amorphous SiO2 with 4.1 OH/nm², reaction C2H2N3* + H2O → triazole + OH* at a full inhibitor layer of 1,2,4-triazole (bound by triazole + OH* → C2H2N3* + H2O; 3.4 per nm²), 10 Pa gas pressure, 1.45 nm² cell by transition-state theory on optB88-vdW//r2SCAN+rVV10 (remark: r2SCAN+rVV10 missed its lab check on layers' densities and losses; one patch of a glass that a learned potential made; the loss may only thin the layer; the slab has a lower form) -> log₁₀ of the net reaction rate per surface site (s⁻¹) at 150 °C, side reactions ignored 4.3, log₁₀ of the net reaction rate per surface site (s⁻¹) at 250 °C, side reactions ignored 3.7, log₁₀ of the net reaction rate per surface site (s⁻¹) at 350 °C, side reactions ignored 3.2, log₁₀ of the net reaction rate per surface site (s⁻¹) at 450 °C, side reactions ignored 2.9